DFT results

At the vdW-DF2 level, Au incorporated on the Cu sublattice in SrCu2O3 [Cmmm] (1 out of 12) shows a D(E) averaged from about 0.4 eV below to about 0.4 eV above EF of 0.295 states/eV per atom. At the DFT-PBEsol level, Sn incorporated on the In sublattice in Y6RuIn2 [P31m] (1 out of 6) shows a substitution energy of -0.91 eV. At the DFT-PBEsol level, Se incorporated on the P sublattice in BaPt2P [I4_1/amd] (1 out of 8) shows a D(E) averaged from about 0.4 eV below to about 0.4 eV above EF of 0.323 states/eV per atom. At the DFT-r2SCAN level, ordered Cd0.25Zn0.75O [Pmm2] shows a lattice parameter along the a axis of 3.299 Å, a b-axis length of 6.680 Å and a c of 4.673 Å. At the DFT-HSE06 level, FeSbTe [P21/c] shows a calculated band gap Eg of 0.76 eV. According to DFT-HSE06, a (11-20)-oriented surface of Ga4NP2Sb [P3m1] (slab thickness = 9.5 Å) (remark: doubtful: it includes the strain energy of another functional's geometry) has an E_surf of -0.04 J m-2. According to DFT-r2SCAN, a (1 1 0)-oriented surface of Ca3Pt4Ga2 [C2/m] (slab thickness = 7.8 Å) has an E_surf of 1.09 J m-2. According to SOGGA, Hg2B23P10As10Sb5 [P1] (dopants on nearby sites) (remark: doubtful: it includes the strain energy of another functional's geometry) has a pair binding energy (negative = bound) of -1.718 eV. At the DFT-r2SCAN level, a (0 0 1)-oriented surface of MgLa2 [Cmcm] (slab thickness = 14.3 Å) shows a calculated band gap Eg of 0.00 eV. According to DFT-PBEsol, a neutral Hf-on-Ti antisite in Hf2Ti2Al3 [Cmmm] (periodic cell with 28 atoms) has a D(E) averaged from about 0.4 eV below to about 0.4 eV above EF of 0.582 states/eV per atom. According to DFT-PBEsol, the (0001) surface of Mg2Ga [P63/mmc] (7.2 Å film) (remark: doubtful) has a D(E) averaged from about 0.2 eV below to about 0.2 eV above EF of 0.504 states/eV per atom. According to DFT-HSE06, Pb incorporated on the In sublattice in In2GaP2Sb [I-4m2] (1 out of 10) (remark: doubtful: it includes the strain energy of another functional's geometry) has a substitution energy of 1.63 eV. At the DFT-PBEsol level, a (10-10)-oriented surface of Sc2Co3Si [P6_3/mmc] (slab thickness = 8.6 Å) shows an E_surf of 2.34 J m-2. According to DFT-PBEsol, Ge incorporated on the Si sublattice in Pd4Si [Fdd2] (12.5% Ge-doped) (remark: doubtful: the cells may differ in a second way, such as a distortion that only some of them made, so their differences needn't come from the stated change) has a D(E) averaged from about 0.4 eV below to about 0.4 eV above EF of 0.483 states/eV per atom. At the mTASK level, a (0 0 1)-oriented surface of Y3Pt2Ga4 [C2/m] (slab thickness = 15.4 Å) shows a D(E) averaged from about 0.2 eV below to about 0.2 eV above EF of 0.430 states/eV per atom. At the HSEsol level, Ba4AuAg2 [C2/m] shows a D(E) averaged from about 0.2 eV below to about 0.2 eV above EF of 0.628 states/eV per atom. At the DFT-r2SCAN level, P incorporated on the Ge sublattice in half-Heusler VCoGe (1 out of 8) (remark: doubtful: the run may have ended in a false, metastable or unconverged electronic or spin state) shows a calculated largest Eg near the Fermi energy of 0.668 eV and a calculated highest occupied to lowest unoccupied eigenvalue gap of 0.000 eV. According to DFT-HSE06, Ni2V2O7 [C2/c] (remark: not the ground state) has a magnetic moment of 0.36 μ_B/atom. At the DFT-r2SCAN level, a (0 1 0)-oriented surface of CsOsNO3 [Pnma] (slab thickness = 3.6 Å) shows an ionization energy of 7.01 eV. At the DFT-PBEsol level, a neutral Si vacancy (site 2 of 3) in Ca2TaPt3Si4 [P-4m2] (periodic cell with 40 atoms) shows a D(E) averaged from about 0.4 eV below to about 0.4 eV above EF of 0.468 states/eV per atom. At the DFT-PBEsol level, Zr4InSiC2 [P-6m2] shows an E_form of -0.82 eV atom⁻¹. According to r2SCAN+SOC, a (0001)-oriented surface of VIr3 [P6_3/mmc] (slab thickness = 4.3 Å) has an E_surf of 2.64 J m-2. According to DFT-HSE06, the (110) surface of Ni5As2 [Ibam] (10.3 Å film) has a work function φ of 4.68 eV. According to DFT-PBEsol, Rh8Cu [I4/mmm] has a D(E) averaged from about 0.2 eV below to about 0.2 eV above EF of 1.639 states/eV per atom. According to DFT-r2SCAN, a (1 1 0)-oriented surface of Mg4La2AuAg [Amm2] (slab thickness = 8.0 Å) has an E_surf of 1.13 J m-2. At the TM level, CsAuS [Cmcm] shows a volume per atom of 31.7 Å³ per atom. According to r2SCAN+rVV10, VCrCl4I2 [C2/m] (remark: not the ground state) has a calculated band gap Eg of 0.59 eV. According to rVV10, Pt incorporated on the Sb sublattice in Sb2Se2Te [R-3m] (1 out of 26) has a substitution energy of 0.57 eV. At the r2SCAN+SOC level, Sn substituting for Zr (6-fold site) in Zr3AlC2 MAX phase [P63/mmc] (1 in 18) shows a substitution energy of 6.01 eV. At the rVV10 level, As incorporated on the N sublattice (site 1 of 3) in N5S5Cl [C2/c] (1 out of 20) shows a substitution energy of -0.21 eV. According to DFT-HSE06, a neutral N vacancy in RbC2N2I3 [Pmmn] (32-atom cell, from the pure elements) (remark: doubtful: it includes the strain energy of another functional's geometry) has an E_f of 3.95 eV. At the MACE-MPA-0 (machine-learned potential) level, Mg substituting for Zr in reidite (ZrSiO4) [I41/a] (1 in 8) shows a substitution energy of 6.62 eV.